compound & system & theory & remark & quadrupole coupling C_Q of ¹⁷O [MHz] \\
\hline
a-InGaZnO$_{4}$ at a low density of 4.75 g/cm³ & O atom (bonded to 3 In and 1 Zn; 3.46 Å from the defect) at an O vacancy (charge 0; the missing O was bonded to 2 In and 1 Zn; nearest metals In at 1.8 Å, Zn at 2.2 Å, In at 2.5 Å, Ga at 3.3 Å and In at 3.6 Å) & LAK on r²SCAN geometries & such values missed their lab check; a learned potential made the glass; includes a lasting rearrangement of the glass & 3.14 \\